Calculated properties

We ran DFT-LDA on the (010) FeB-type titanium monosilicide surface (slab thickness = 9.1 Å) and found that its density of electronic states g(E) within roughly 0.2 eV on either side of the Fermi level is 0.595 states/eV per atom. When L12 Ni₃Pt (space group Pm3̄m) is calculated with AM05 (remark: doubtful: it includes the strain energy of another functional's geometry), the mixing energy relative to Ni and Pt in the Fm3̄m structure is -58.20 meV atom⁻¹. We ran r²SCAN+rVV10 on ZrTiS₂Se₂ (space group P3̄m1) and found that its density of electronic states g(E) within roughly 0.4 eV on either side of the Fermi level is 0.137 states/eV per atom. We ran SevenNet-0 (machine-learned potential) on the neutral Ir vacancy (Vac_Ir) (site 1 of 2) in VIr₃ (space group I4/mmm) (32-atom host supercell, Ir-rich regime) and found that its formation energy E_f is 2.2 eV.